Simulation summary

We ran DFT-PBEsol on TiWSi4 in F222 and found that its density of states within about 0.2 eV of the Fermi energy is 0.332 states/eV per atom, its Voigt–Reuss–Hill shear modulus is 134.4 GPa, its Young's modulus (Voigt–Reuss–Hill average) is 325.6 GPa, its directionally averaged bare plasma frequency is 3.471 eV, its product of resistivity and electron mean free path, averaged over directions is 19.29 10⁻¹⁶ Ω m² and its ν_VRH is 0.211.

We ran DFT-PBEsol on triclinic PbZrMgO5 in P-1, triclinic (remark: without LO-TO splitting) and found that its highest phonon wavenumber at q = 0 (without LO–TO splitting) is 693 cm-1.

When Al2TeSe4 in I4/m is calculated with DFT-PBEsol, the calculated band gap E_g is 1.4 eV.

We ran DFT-HSE06 on hexagonal SiSn in P6_3mc, hexagonal and found that its calculated band gap E_g is 1.0 eV.